First-principles data

According to r2SCAN+rVV10, the reaction Ti-O + H2O → Ti-OH + H-O of one molecule with one Ti-O bond in TiO$_2$ in the amorphous state (at one 1.82 Å bond picked for a low product, with the attacked Ti bonded to 5 O, and the leaving O to 2 Ti at an angle of 146° to the bond, with the molecule beside it, before it reacts) (remark: a learned potential made the glass; other bonds change too) has a QTAIM charge of the attacked Ti center of 2.29 e, an atoms-in-molecules (AIM) net charge of the leaving oxygen of -1.20 e, an AIM charge on the oxygen atom from the reactant molecule of -1.31 e and a net atomic charge of the transferred H from Bader analysis of 0.68 e.